When RbCrO2 [P63/mmc, hexagonal] is calculated with r2SCAN+rVV10, the magnetization M is 0.00 μB per atom.

We ran r²SCAN on TaVW4Al2 [P-4m2, tetragonal] and found that its magnetization M is 0.00 μB per atom.